Task: estimate the vdW-DF-cx result for fcc Pd.
Answer: calculated bandgap energy 0.0 eV
As measured, Pd (Fm-3m) has a band gap of 0 eV (a metal, no gap).

Q: What does GGA-PBEsol give for Ag2MgSnS4 (Ama2)?
A: The enthalpy of formation is -0.5 eV/atom.

Task: estimate the r²SCAN result for Sc4TiCd5 (P4/mmm) (under biaxial strain of +0.5% in the (110) plane) (remark: doubtful).
Answer: atomic volume 21 Å³/atom

Task: estimate the rVV10 result for CH7P7O4 (Pc).
Answer: enthalpy of formation -0.4 eV/atom

Q: What does GGA-PBEsol give for MgMnRu4Ga2 (P4/mmm) (at a pressure of 2.5 GPa)?
A: The DOS near E_F (about ±0.2 eV) is 0.820 states/eV per atom, the spin polarisation in the vicinity of the Fermi level is 7.86 %, the maximum atom-resolved spin moment is 2.454 μB, the MAE per atom (> 0 for easy axis) is 0.014 meV atom⁻¹, the K_u is 0.175 MJ/m³ and the orbital moment of the most magnetic element is 0.029 μB.

Task: estimate the CHGNet 0.3.0 (machine-learned potential) result for LaNiO6I (P312).
Answer: bulk modulus 110 GPa

Task: estimate the GGA-PBEsol result for FePtCuNi2 (Pm) (Pm configuration, 47% heteroatomic pairs).
Answer: magnetic moment per atom 0.8 Bohr magnetons per atom

Q: What does GGA-PBEsol give for Ga6As3P2Sb (Cm) (+1% uniaxial strain parallel to [001])?
A: The strong optical absorption onset E_onset at 10 μm⁻¹ is 1.354 eV, the optical reflectivity at a wavelength of 589 nm is 43.98 %, the n(589 nm) is 4.412, the extinction coefficient κ (λ = 589 nm) is 1.489, the n(193 nm) is 1.017 and the extinction coefficient κ (λ = 193 nm) is 2.487.